Computed values

[HSE12] 1T-niobium(IV) telluride (P-3m1), +2.25% uniaxial strain along [11-20]: DOS near E_F (about ±0.2 eV) = 0.503 states/eV per atom, ⟨v_F⟩ = 5.722 10⁵ m/s